Computed values

| Crystal | Space group | Case | Functional | Remark | Result |
|---|---|---|---|---|---|
| SiIN(CH3)2 bound to the Si-terminated (210) face of TiSi (unit cell with b < c < a) | - | - | rev-vdW-DF2 | - | shortest N–Ti bond length between adsorbate and surface 2.32 Å; shortest Si–Ti bond length between adsorbate and surface 2.43 Å; nearest-neighbor distance from adsorbate Si to surface Si 2.67 Å; shortest I–Ti bond length between adsorbate and surface 2.93 Å; longest C-N bond length in the adsorbate 1.49 Å; nitrogen–silicon bond length in the adsorbate 1.84 Å |
| bare Pt(111) | - | trichloro(cyclopentadienyl)hafnium adsorbed, 1.07 nm² cell, gas at 10 Pa | transition-state theory on r2SCAN+rVV10 | its electronic state is in doubt | common logarithm of the fraction of sites occupied by the intact molecule at equilibrium at 250 °C, disregarding reactions 0.0 |
| amorphous phase of Hf2Si2O5N2 | - | reaction Si-O + HF → Si-F + H-O of one molecule with one Si-O bond, at one 1.6 Å bond picked for a low transition state, with the attacked Si bonded to 3 O and 1 N, and the leaving O to 1 Si and 1 Hf at an angle of 137° to the bond | rev-vdW-DF2 on r2SCAN+rVV10 geometries | barely checked against measurements; a learned potential made the glass; other bonds change too; probably about 0.2 eV too low, to judge by coupled cluster on molecules; the search is unsure in glasses with a metal; the highest of 2 saddles; includes the molecule's move from another atom, where it may react more easily; the attacked bond doesn't fully break | energy barrier relative to the most stable pre-reaction complex at the bond 0.08 eV |
| amorphous In-Ga-Zn-O (In:Ga:Zn = 4:2:3) | - | In atom (bonded to 4 O and 1 H; to 5 O without the defect; 2.02 Å from the defect) at interstitial H (charge -1; as H on metal; nearest metals In at 1.8 Å, In at 2.0 Å, Ga at 2.8 Å, Zn at 3.3 Å and Zn at 3.4 Å) | LAK on r2SCAN geometries | such values missed their lab check, which had only other elements; a learned potential made the glass; usually not the lowest form at this charge; includes a lasting rearrangement of the glass | ¹¹⁵In NMR quadrupolar coupling parameter C_Q -116 MHz |
| polar Pca2₁ ZrO2 containing Fe on 6.25% of cation sites together with compensating O-site vacancies on 1.56% of O sites | - | stress-free, one quasi-random Zr30Fe2O63 cell | r2SCAN+rVV10 | - | Bader charge of Fe (average) 1.88 e; Bader charge of Zr (average) 2.69 e; Bader charge of O (average) -1.34 e |
| surface reaction Ni(CO)2_ads → Ni(CO)_ads + CO_ads over Ni(111) | - | - | harmonic transition-state theory on optB88-vdW//rev-vdW-DF2 | the same calculation in rev-vdW-DF2 missed its lab check on barriers | log10 of the forward rate coefficient in s⁻¹ at 200 °C 10.5; log10 of the forward rate coefficient in s⁻¹ at 300 °C 10.8; log10 of the forward rate coefficient in s⁻¹ at 400 °C 11.1; log10(k_rev/s⁻¹) at 300 °C, per site at unit coverages 11.2 |
| electron-impact ion-pair formation from gas-phase CoBr(CO)2 producing CoBr(CO)⁻ and CO⁺ | - | - | PBE0-D3(BJ)//ωB97X-D3(BJ) | not checked against measurements | thermodynamic threshold energy at 0 K 13.30 eV |
| a shorted capacitor of wurtzite AlN (0001) between N-ended VN(111) electrodes | - | 8 cation planes thick, rock-salt VN strained to fit the film, abrupt single-domain model, planes counted from the interface that the polarization points away from | r2SCAN+rVV10 | not checked against measurements; the electrode is strained by up to 5.6%; an electrode reconstructed | DOS at the Fermi level in cation layer 7 0.0043 per eV per cation; DOS at the Fermi level in cation layer 8 0.012 per eV per cation |
| polar orthorhombic (Pca21) ZrO2 with Sc on 6.25% of the cation sites and V on 6.25% of the cation sites | - | stress-free, one quasi-random Zr28Sc2V2O64 cell | DFT (LDA) | not checked against measurements | arithmetic mean of the Voigt and Reuss bulk moduli 183 GPa; isotropic aggregate shear modulus, (GV + GR)/2 88 GPa |
| amorphous InGaZnO4 with a low mass density of 5.24 g cm⁻³ | - | O atom (bonded to 1 In, 2 Ga and 1 Zn at 1.93 to 2.27 Å), defect-free, quenched sample 3 | DFT-r2SCAN | such values missed their lab check; a learned potential made the glass | nuclear quadrupole coupling constant C_Q of ¹⁷O 1.03 MHz; quadrupolar asymmetry parameter ηQ 0.19 |
| bare Cu2O(111) surface | - | ordered monolayer of the amine C8H19N (R-NH2 → RNH2*, R = octyl), 4.84 molecules per nm², 3 per cell | rev-vdW-DF2 | this kind of calculation missed its lab check; such changes were mostly too negative; a non-stoichiometric surface may be more stable; not every molecule is bonded to the surface; includes a rearrangement of the surface | coating-induced vacuum level shift without band bending -2.55 eV |
| elementary step MoO2I2* + Al* → MoO2I* + AlI* on Mo(110) | - | - | harmonic transition-state theory on r2SCAN+rVV10//rev-vdW-DF2 | the same calculation in rev-vdW-DF2 missed its lab check on barriers; a bond is so stretched that an adsorbate may be little more than its pieces | log10(k_rev/s⁻¹) at 300 °C, per site at unit coverages 7.1 |
| OSG network (SiCOH) of composition Si32C16O48H32 whose bridging units are 25% CH2 | - | one He atom, at one cell's lowest site, centred 2.79 Å from the nearest atom of the undisturbed glass, closest contact He to H 2.80 Å, at rest | r2SCAN+rVV10 | the glass is a bond-switching model | harmonic wavenumber ν̃ of the highest-frequency guest mode in a rigid glass matrix 90 cm^-1; ω_harm of the guest (2nd highest mode, fixed host) 60 cm^-1 |
| amorphous In-Ga-Zn-O (In:Ga:Zn = 2:1:2) | - | random atom, defect-free | LAK ΔSCF on r2SCAN geometries | not checked against measurements; a learned potential made the glass | minimum ΔEB(Zn 2p) over 8 sites, referenced to the mean for Zn in the defect-free film -0.24 eV; Zn 2p core-level binding energy shift relative to the Zn average in the defect-free film (maximum over 8 sites) 0.46 eV; 1σ width of the Zn 2p core-level shift (CLS) distribution for 8 sites 0.23 eV; Zn 2p core-level shift (CLS) averaged over the 5 sites with 4 O as bonded neighbours and referenced to the mean Zn binding energy in the defect-free film 0.00 eV; Zn 2p core-level shift (CLS) averaged over the 3 sites with 5 O as bonded neighbours and referenced to the mean Zn binding energy in the defect-free film 0.05 eV |
| elemental silicon | No. 227 | K occupying an interstitial site at a (111) extrinsic fault, charge +1, relative to its lowest site in the bulk | PBEsol on rescaled r2SCAN geometries (VASP) | not checked against measurements | site energy at 0.4 Å from the fault center with 10 Si neighbors 0.006 eV; site energy at 3.1 Å from the fault center with 6 Si neighbors -1.476 eV |
| gas-phase reaction Si(CH3)3(OCH3) + SiH(OSiH3)3 → Si(CH3)3(Si(OSiH3)3) + CH3OH | - | second reactant: a molecular model of a hydride; surface modeled: silica | ωB97X-D3(BJ) | - | Si-Si distance (new bond in the first product) 2.32 Å; Si-Si Mayer bond order (new bond in the first product) 0.89; Hirshfeld charge of the reaction-site Si atom in the first product 0.30 e; length of the new hydrogen–oxygen bond in the second reaction product 0.96 Å; Mayer's bond order for the new hydrogen-oxygen bond in the second-listed product 0.98 |
| gas-phase reaction Cr(CO)4 → Cr(CO)3 + CO | - | - | PBE0-D3(BJ) | this method missed its lab check; a ground state's spin is unsure | ΔH_diss(298 K) of the bond 150.7 kJ mol⁻¹; ΔS of reaction at T = 298 K and p = 1 bar 193 J/(mol K) |
| O-precovered Ru(0001) (9.8 O per nm²) with adsorbed PF3 | - | 1.02 nm² cell | rev-vdW-DF2 | this method missed its lab check on clean surfaces | adsorbate binding energy (negative = attractive) -1.43 eV; coverage-induced change in adsorption energy from the clean surface (positive if weaker) 0.38 eV |
| Al(CH3CH(CH2)CH3)2 adsorbed on Al-terminated θ-CuAl2(001) | - | - | optB88-vdW//rev-vdW-DF2 | the same calculation in rev-vdW-DF2 missed its lab check | ΔEf (vs. Al(s), CH4(g), H2(g)) 3.98 eV |
| amorphous SiO2 with 4.1×10¹⁴ OH/cm² | - | HfCl4 adsorbed on a full inhibitor layer of dichlorodimethylsilane (bound by SiMe2Cl2 + H* → SiC2H6Cl* + HCl; 2.8 per nm²), less one molecule per cell,, 1.45 nm² cell | rev-vdW-DF2//r2SCAN+rVV10 | not checked against measurements; one patch of a glass that a learned potential made; the slab has a lower form | molecular adsorption energy (negative if bound) -0.68 eV |
| BH3(ads) on a-Al2O3, OH site density 7.2 /nm² | - | coverage 0.90 per nm², intact | r2SCAN+rVV10 | one small patch, and a learned potential made the glass; the surface is metastable, as it has a lower form; a bond of the surface opens | slab deformation energy 0.26 eV; E(adsorbate in adsorbed geometry) − E(relaxed free adsorbate) 0.79 eV; interaction energy of the deformed adsorbate and surface -2.77 eV; nonlocal dispersion contribution to the adsorption energy -0.17 eV; zero-point energy change upon adsorption (ΔZPE) 0.14 eV; highest harmonic vibrational frequency of the adsorbate 2484 cm^-1 |
| the aqueous reaction H2O2 + SiH(SiH3)(OSiH3)2 → H2O + SiH(OSiH3)3 | - | undissociated molecules at 1 mol/L in pure water, no explicit solvent | LC-ωPBE-D3(BJ)/SMD//B3LYP-D4 | checked against only a few measurements | Gibbs free energy of reaction at 25 °C -540.3 kJ mol⁻¹ |
| gas-phase reaction SiMe3(NMe2) + HF → SiMe3F + HNMe2 | - | - | ωB97M(2)//PBE0-D3(BJ) | not checked against measurements | ΔH_rxn at 298 K -94.0 kJ mol⁻¹ |
| iridium | No. 225 | brittle cleavage on a (111) plane containing an interstitial hydrogen layer, 3.91 H per nm² or 1 per 4 primitive cells of the plane, neutral cell, cut between atomic planes 2.22 Å apart | PBEsol on rescaled r2SCAN geometries | - | change in relaxed ideal work of fracture per H atom (energy at the new surface minus that in the bulk, negative if embrittling) -1.45 eV; relative change in relaxed cleavage energy compared with the pristine crystal -17.1 % |
| SiHCH3* → SiCH3* + H* on the Si-terminated (10-11) surface of hexagonal MoSi2 | - | - | RPBE//rev-vdW-DF2 | no saddle was found on the path | energy barrier of the proposed pathway from the adsorbed reactant 0.01 eV |
| amorphous In-Ga-Zn-O (In:Ga:Zn = 1:4:1) | - | O atom (bonded to 3 Ga and 1 Zn at 1.94 to 2.31 Å), defect-free, quenched sample 1 | LAK on r2SCAN geometries | such values missed their lab check; a learned potential made the glass | nuclear quadrupole coupling constant C_Q of ¹⁷O 2.69 MHz |
| yttrium- and scandium-doped Pca2_1 ZrO2 with the two dopants on 3.12% and 3.12% of the cation sites respectively and 1.56% of the O sites vacant for charge compensation | - | stress-free, one quasi-random Zr30YScO63 cell, single domain, axis 1 the long one and 3 along the polarization as counted from fluorite | DFT (LDA) | not checked against measurements | piezoelectric tensor component e33 -1.60 C/m2; piezoelectric tensor component e31 -0.88 C/m2; piezoelectric tensor component e32 -1.51 C/m2; piezoelectric tensor component e15 -0.12 C/m2; piezoelectric tensor component e24 0.78 C/m2 |
| amorphous In-Zn oxide (In:Zn = 1:2) | - | 11 non-hydroxyl O atoms (those within 4 Å of the defect) at interstitial H (charge -1; as a hydroxyl; nearest metals Zn at 2.4 Å, In at 2.4 Å, In at 2.8 Å, Zn at 3.0 Å and In at 3.0 Å) | DFT-r2SCAN | not checked against measurements; a learned potential made the glass; it may ionize in a larger cell; metals trap two of the electrons, and in HSE06 such forms are almost never as stable as charge +1; without the cell's charged background, about 0.2 eV higher per unit of positive charge | mean initial-state chemical shift in O 1s binding energy with respect to the same sites in the defect-free host -0.01 eV |
| gaseous Ta(SiH3)F4 | - | name: tetrafluoro(silyl)tantalum | binary-encounter-Bethe (BEB) theory on Hartree-Fock orbitals with an ωB97M-V threshold | not checked against measurements; Hartree-Fock's electronic state may differ from DFT's | electron-impact TICS at 12 eV 0.169 Å²; electron-impact TICS at 15 eV 0.749 Å²; electron-impact TICS at 20 eV 2.29 Å²; electron-impact TICS at 30 eV 5.91 Å²; electron-impact TICS at 50 eV 9.22 Å²; electron-impact TICS at 70 eV 10.4 Å² |
| formation of SiFCl(OSiH3)2 and SiH3(OH) from HCl and SiF(OSiH3)3 in aqueous solution | - | undissociated molecules at 1 mol/L in pure water, no explicit solvent | DLPNO-CCSD(T)/CBS//B3LYP-D4 plus ωB97M-V/SMD solvation | checked against only a few measurements | Gibbs free energy of reaction at 25 °C 24.1 kJ mol⁻¹ |
| chlorinated monoclinic HfO2(-111) surface with 2.3 terminal and 6.9 bridging Cl atoms per nm² | - | bis(ethylcyclopentadienyl)ruthenium adsorbed, 1.31 nm² cell | transition-state theory on r2SCAN+rVV10 | not checked against measurements; includes the strain of a crowded layer | Arrhenius activation energy Ea,des for desorption of the intact molecule, T = 250 °C 0.61 eV; log10 of the attempt frequency for molecular desorption in s⁻¹ at 250 °C 17.4; log10 k_des (k_des in s⁻¹) for desorption of the intact molecule at 150 °C 10.2; log10 k_des (k_des in s⁻¹) for desorption of the intact molecule at 250 °C 11.6; log10 k_des (k_des in s⁻¹) for desorption of the intact molecule at 350 °C 12.5; log10 k_des (k_des in s⁻¹) for desorption of the intact molecule at 450 °C 13.1 |
| vacancy-compensated Be-doped ZrO2 (monoclinic, P21/c) with 6.25% Be on cation sites and 3.12% vacancies on O sites | - | stress-free, one quasi-random Zr30Be2O62 cell | DFT (LDA) | not checked against measurements | pseudocubic lattice parameter, shortest axis 5.101 Å; second-longest pseudocubic lattice parameter 5.136 Å; max(apc, bpc, cpc) 5.274 Å |